First-principles data

| Crystal | Symmetry | Functional | K/G | P-wave velocity VP [km/s] | Sound velocity vT (shear mode) [km/s] | Average sound velocity [km/s] | Debye temperature TD [K] | Minimum lattice thermal conductivity [W/m-K] |
|---|---|---|---|---|---|---|---|---|
| V3O2F5 | Immm | r2SCAN+U | 2.95 | 5.23 | 2.52 | 2.84 | 337 | 0.91 |